DFT results

hafnium aluminum nitride (Hf<sub>6</sub>AlN) (R-3) / PET-OMAD-S (machine-learned potential) / B<sub>0</sub> 119 GPa
In4 S3 Se3 (C2), As incorporated on the Se sublattice (site 2 of 2), 1 in every 9 substituted / vdW-DF-cx (remark: doubtful: it includes the strain energy of another functional's geometry) / energy of substitution 1.8 eV
Au<sub>7</sub>Ag<sub>6</sub> intermetallic (R-3m), (10-11)-oriented surface, film 4.6 angstroms in thickness / r²SCAN / average nearest-neighbor distance ⟨d<sub>NN</sub>⟩ 2.760 Å / vertical distance between the film's topmost and bottommost nuclei 3.729 Å / smallest interatomic separation 2.704 Å
Cu1 Ge2 Ni3 Si2 Sr4 (Fmm2) / r²SCAN / mean atomic volume 24 A^3/atom
scandium telluride (Sc<sub>3</sub>Te<sub>4</sub>) (C2/m) / MACE-MPA-0 (machine-learned potential) / ΔH<sub>f</sub> -1.3 eV/atom
barium copper arsenide (BaCuAs) (P2<sub>1</sub>3), La incorporated on the Ba sublattice, 1 in every 16 substituted / GGA-PBEsol / energy of substitution 0.3 eV
strontium scandium zirconium oxide (Sr<sub>2</sub>ScZrO<sub>6</sub>) (P2<sub>1</sub>/c), (010)-oriented surface, film 8.7 angstroms in thickness / HSE / work function φ 6.9 eV
ScFeIrRh (F-43m), (110) surface, 8.7 Å film / BLYP / magnetization M 1.0 μB/atom
WPt<sub>6</sub>Au intermetallic (P4/mmm) / r²SCAN / D(E) averaged from about 0.4 eV below to about 0.4 eV above E<sub>F</sub> 0.683 states/eV per atom
ScZn<sub>2</sub> intermetallic (P6<sub>3</sub>/mmc), (10-10)-oriented surface, film 9.0 angstroms in thickness / GGA-PBEsol / specific surface energy 1.4 J/m^2
magnesium lanthanum rhodium silicide (MgLaRhSi<sub>2</sub>) (I-4m2), Sb incorporated on the Si sublattice, 1 in every 10 substituted / optB86b-vdW / D(E) averaged from about 0.4 eV below to about 0.4 eV above E<sub>F</sub> 0.449 states/eV per atom
Cl6 Cs2 Se1 (Fm-3m), (110)-oriented surface, film 3.6 angstroms in thickness / HSE / calculated E<sub>g</sub> (direct) 4.011 eV
ScV<sub>2</sub>Ga<sub>4</sub> intermetallic (I4/mmm), (101)-oriented surface, film 12.0 angstroms in thickness / HSE / calculated E<sub>gap</sub> 0.0 eV
Hf2 S3 Se1 (Pm), sheet, thickness 1 layer / HSE06+D3 / electron affinity (EA) 4.9 eV
Mg<sub>2</sub>HfPd<sub>9</sub> intermetallic (P4/mmm), Zn incorporated on the Mg sublattice, 1 in every 4 substituted / optB86b-vdW (remark: doubtful: it includes the strain energy of another functional's geometry) / energy of substitution 0.7 eV
HfTaFe<sub>4</sub> intermetallic (F-43m) / HSE / D(E) averaged from about 0.4 eV below to about 0.4 eV above E<sub>F</sub> 0.436 states/eV per atom / spin polarization around the Fermi energy 35.57 % / largest atomic spin magnetic moment 2.915 μ_B
La8AuZn2 (C2/m) / r²SCAN / length of lattice vector a 18.84 Å / unit-cell edge length b 5.349 Å / unit-cell edge length c 6.957 Å / volumetric mass density 6.937 g/cm^3 / average nearest-neighbor distance ⟨d<sub>NN</sub>⟩ 3.111 Å / angle between the a and c axes of the conventional cell 100.8 °
Y<sub>5</sub>Ag intermetallic (P4/mmm), (110)-oriented surface, film 7.5 angstroms in thickness / GGA-PBEsol / D(E) averaged from about 0.2 eV below to about 0.2 eV above E<sub>F</sub> 1.789 states/eV per atom
L21 NbCo<sub>2</sub>Al, neutral H in an interstitial position, 32-atom supercell, elemental reference states / GGA-PBEsol / formation enthalpy 0.4 eV
LiBaBi intermetallic (P6<sub>3</sub>/mmc) / vdW-DF-cx / calculated E<sub>g</sub> (direct) 0.708 eV
FeB-type LaSi, (001)-oriented surface, film 6.0 angstroms in thickness / r²SCAN / specific surface energy 1.0 J/m^2
Ba<sub>5</sub>Ga intermetallic (P4/mmm), Sr incorporated on the Ba sublattice (site 2 of 3), 1 in every 20 substituted / HSE / D(E) averaged from about 0.4 eV below to about 0.4 eV above E<sub>F</sub> 1.157 states/eV per atom
TlTaSe3 (Pnma), (001) surface, 14.7 Å film / HISS (remark: doubtful: it includes the strain energy of another functional's geometry) / specific surface energy 0.1 J/m^2
niobium cobalt telluride (NbCoTe<sub>2</sub>) (P3m1) / LAK / direction-averaged hole mass m<sub>h</sub> (harmonic mean) 1.996 mₑ